First-principles data

YRhAgIn (F-43m, no. 216) by DFT-r2SCAN -> average volume per atom 19.5 Å^3/atom
SrCaZnSi3 (Fmmm) by DFT-r2SCAN -> 450 nm reflectance 45 %, 550 nm reflectance 30 %, 633 nm reflectance 28 %, 650 nm reflectance 28 %
TaPd2Au2 (C2/m) by DFT-r2SCAN -> imaginary dielectric function ε2 (interband only) at 0.5 eV 16, imaginary dielectric function ε2 (interband only) at 0.75 eV 19, imaginary dielectric function ε2 (interband only) at 1 eV 21, imaginary dielectric function ε2 (interband only) at 1.25 eV 31, imaginary dielectric function ε2 (interband only) at 1.5 eV 34, imaginary dielectric function ε2 (interband only) at 2 eV 26
Co2Si-type distrontium germanide by DFT-r2SCAN -> shear modulus 18.2 GPa, Young modulus 45.4 GPa, lateral contraction ratio ν 0.25, mass per unit volume 4.07 g/cm^3, bulk modulus B 29.7 GPa, Ranganathan–Ostoja-Starzewski anisotropy index 0.25
MoPt3 (Pmmn, no. 59) by DFT-r2SCAN -> average volume per atom 15.2 Å^3/atom
Mn2Ni3P (R-3m) by DFT-r2SCAN -> free-carrier plasma energy without interband screening 3.31 eV, smallest principal Drude plasma energy ħω_p 2.75 eV, lowest-energy plasmon 19.53 eV, opaque-surface solar absorptance α_sol 41 %, luminous transmittance T_lum for a 10 nm thin film 19 %, hyperbolic bandwidth 0.00 eV
Sc6P3SeS2 (C2/m) by DFT-r2SCAN -> closest Sc–P contact distance 2.57 Å, closest Sc–S contact distance 2.68 Å, closest Sc–Se contact distance 2.74 Å
LiCrF4 (P21/c, no. 14) by r2SCAN+U -> distance to the convex hull 6 meV per atom, mass per unit volume 3.54 g/cm^3
Dy3CuSiS7 (P63) by r2SCAN shifted to the HSE06 gap -> static index of refraction (electronic only) 2.57, high-frequency dielectric constant ε∞ 6.60, RI at 589 nm 2.71, Δn(λ → ∞) 0.071, birefringence at 589 nm 0.094, Abbe's number 14
RbLaSiSe4 (P21, no. 4) by r2SCAN+rVV10 -> hole mass along the b-axis 0.26 m_e, effective hole mass along a direction 5° from the a axis 4.8 m_e, hole effective mass at 5 degrees from the direction perpendicular to the ab plane 25 m_e
KBaUS4 (I4mm, no. 107) by r2SCAN+rVV10 -> ΔEf -1.86 eV/atom
Sc5MgIn4 (Pmmm, no. 47) by DFT-r2SCAN -> closest Sc–In contact distance 3.11 Å, closest Sc–Mg contact distance 3.17 Å
YScNiRh (F-43m, no. 216) by DFT-r2SCAN -> ħω_p 5.74 eV, RMS Fermi velocity 6.26 ×10⁵ m/s, interconnect figure of merit ρλ 9.61 ×10⁻¹⁶ Ω m²
Pd5Cu2Ag (I4/mmm, no. 139) by DFT-r2SCAN -> ΔEf -0.05 eV/atom
ordered V2Sn0.5Ge0.5N (P-6m2, no. 187) by DFT-r2SCAN -> magnetization 0.054 T, spin polarization at EF 9 %
C18H18CuN8O16 (P-1) by r2SCAN+rVV10 shifted to the HSE06 gap -> direct absorption onset at α = 1 μm⁻¹ 3.07 eV, calculated excess of the optical onset over the energy gap 0.09 eV, direct absorption onset at α = 10 μm⁻¹ 3.36 eV, optical absorption coefficient for vertical transitions at a wavelength of 589 nm 0.00 per μm, photovoltaic efficiency limit of a 0.5 μm film from direct optical transitions 3.9 %
BaAu2AlSe4 (I222, no. 23) by r2SCAN+rVV10 -> ΔEf -0.94 eV/atom
Ag2Sc2TiS6 (P-31m, no. 162) by DFT-r2SCAN -> shear modulus 20.7 GPa, Young modulus 56.4 GPa, lateral contraction ratio ν 0.36, mass per unit volume 4.20 g/cm^3, bulk modulus B 67.1 GPa, Ranganathan–Ostoja-Starzewski anisotropy index 6.6
CaAlGe (Pnma, no. 62) by DFT-r2SCAN -> free-carrier plasma energy without interband screening 3.69 eV, smallest principal Drude plasma energy ħω_p 2.39 eV, lowest-energy plasmon 13.93 eV, opaque-surface solar absorptance α_sol 48 %, luminous transmittance T_lum for a 10 nm thin film 27 %, hyperbolic bandwidth 0.00 eV
RbCeMnTe3 (Cmcm) by r2SCAN+rVV10 -> electron DOS effective mass 18 m_e, effective conduction band density of states (300 K) 1.9e+21 per cm³, splitting between the lowest CB and the next like-spin CB 0.00 eV, m*_DOS,h 27 m_e, valence band effective density of states Nv at 300 K 3.6e+21 per cm³, VB1–VB2 splitting in the spin channel of the VBM 0.00 eV
LiInSiF6 (P312, no. 149) by DFT-r2SCAN -> fluorine 2p occupation number per atom 5.6, F 2p-band center vs. VBM (occupied states) -4.46 eV
HfAgZn11 (C2/m, no. 12) by DFT-r2SCAN -> ρλ product along the least favorable axis 23.1 ×10⁻¹⁶ Ω m²
Ac3MnRe2N8 (P-3m1) by DFT-r2SCAN -> DOS at EF with SOC 0.18 per eV per atom
wolframite-type gallium orthoniobate by DFT-r2SCAN -> bulk/shear modulus ratio 2.61, longitudinal wave velocity 7.40 km s⁻¹, shear-wave speed cs 3.73 km s⁻¹, mean sound velocity vm 4.18 km s⁻¹, Debye temperature 566 K, lower limit of lattice thermal conductivity 1.7 W/m·K